DFT results

perovskite zinc metagermanate (Pnma), Na_Zn by r2SCAN, against HSE06's band edges → acceptor CTL w.r.t. VBM 0.73 eV, depth ΔE of the deepest defect level from the closer of Ec and Ev 0.73 eV